DFT results

## monoclinic intermetallic BaSr₃Zn (C2/m)
r2SCAN results
cell volume per atom: 49.9 Å³/atom

## tetragonal strontium copper gold arsenide Sr₂CuAu₃As₄ (P4̄m2)
r2SCAN results
Cu 3d orbital occupancy per atom: 9.8
occupied Cu 3d band centre relative to EF: -2.73 eV
Au 5d orbital occupancy per atom: 9.6
occupied Au 5d band centre relative to EF: -5.11 eV
As 4s orbital occupancy per atom: 1.8
occupied As 4s band centre relative to EF: -11.18 eV